Calculated properties

At the HSE06 (relaxed in HSE06) level, one N atom replacing one O atom in a-InGaZnO4 at a reduced density of 4.75 g/cm³ (at an O site originally bonded to Ga at 1.81 Å, In at 2.05 Å, In at 2.21 Å) (remark: a learned potential made the glass; not checked against measurements, and a related check on crystals missed; one site in one model; may include the glass's own relaxation) shows an E_c − ε(+/0) of 1.63 eV, an E_c − ε(0/-) of 0.92 eV, an ε(+/-) − E_v of 1.54 eV, an ε(+/0) − E_v of 1.19 eV and an ε(0/-) − E_v of 1.89 eV.